Computed values

We ran DFT-r2SCAN on HfCoIrZn (F-43m) and found that its average Bader volume per Hf atom is 12.1 Å3, its average Bader volume per Co atom is 13.4 Å3, its average Bader volume per Ir atom is 21.6 Å3 and its average Bader volume per Zn atom is 11.7 Å3.